Computed values

ordered AlSe$_{0.5}$S$_{0.5}$ (P3m1, no. 156), nanosheet, 2L
functional: PBEsol+D3(BJ)
ionization energy: 5.76 eV

Ga1 N1, (110)-cut slab, ~8 Å thick, outermost Ga replaced by Al
functional: HSE06@PBE
ionization energy: 6.25 eV

O2 Zr1 (P4$_2$/nmc, no. 137), (100) surface plane, 9.1 Å thick
functional: PBE
ionization energy: 5.06 eV

As2 Be2 Ca1 (P$\bar{3}$m1, no. 164), (11$\bar{2}$0) surface plane, 3.9 Å thick
functional: r²SCAN
ionization energy: 4.64 eV

t-HfO$_2$, (101) surface plane, 11.9 Å thick
functional: r²SCAN
ionization energy: 7.05 eV

In1 Sb1 Se3 (R3m, no. 160), nanosheet, 2L
functional: MS2
remark: doubtful
ionization energy: 4.90 eV

Pb1 S2 Zn1 (Cm, no. 8), (010) surface plane, 3.7 Å thick
functional: PBE
ionization energy: 5.40 eV

Zr4S6TeSe, sheet
functional: PBE
ionization energy: 5.47 eV

Cd2 I1 P1 (P3m1, no. 156), (11$\bar{2}$0) surface plane, 6.5 Å thick
functional: r²SCAN
ionization energy: 5.49 eV

Al1 As6 Ga4 In1 (Cm, no. 8), (010) surface plane, 6.1 Å thick
functional: PBEsol
ionization energy: 5.19 eV

Ga1 O4 P1 (I$\bar{4}$, no. 82), (100) surface plane, 7.5 Å thick
functional: MS2
ionization energy: 8.63 eV

Cd1 In1 O4 Sc1 (R3m, no. 160), (11$\bar{2}$0) surface plane, 5.2 Å thick
functional: PBE
ionization energy: 5.37 eV

Bi1 I1 O2 Sr1 (Cmcm, no. 63), (100) surface plane, 5.9 Å thick
functional: PBEsol
ionization energy: 6.36 eV

CuPt-ordered In$_{0.5}$Ga$_{0.5}$Sb, (11$\bar{2}$0) surface plane, 8.9 Å thick
functional: PBEsol
ionization energy: 4.59 eV

rhombohedral Bi2Se3 (R-3m), sheet, 1 layer
functional: PBE+D3
ionization energy: 5.94 eV

Si2CGe (Pmn21), (100) surface, 8.5 Å film
functional: PBEsol
ionization energy: 4.83 eV

wurtzite MgO (P63mc), (10-10) surface, 8.6 Å film
functional: TPSS
ionization energy: 5.40 eV
measured: MgO (Fm-3m): ionisation energy = 9.1 eV (UPS)

Na3SbS4 (I-43m), (001) surface, 10.7 Å film
functional: PBEsol
ionization energy: 6.20 eV

orthorhombic BaCl2 (Pnma), (010) surface, 4.7 Å film
functional: PBE
ionization energy: 7.86 eV

cubic double perovskite Ba$_2$CaMoO$_6$, (110) surface plane, 11.8 Å thick
functional: PW91
ionization energy: 4.69 eV

Al2 O3, (100)-cut slab, ~12 Å thick
functional: HSE06@PBE
ionization energy: 8.27 eV

β-TaNO (P21/c), (001) surface, 10.2 Å film
functional: AM05
ionization energy: 6.67 eV

ordered InSe$_{0.75}$S$_{0.25}$ (Pm, no. 6), nanosheet, 1L
functional: r2SCAN+rVV10
remark: doubtful
ionization energy: 6.31 eV

ordered Ga$_{0.5}$Al$_{0.5}$As$_{0.5}$Sb$_{0.5}$ (R3m, no. 160), (11$\bar{2}$0) surface plane, 10.5 Å thick
functional: rSCAN
ionization energy: 5.10 eV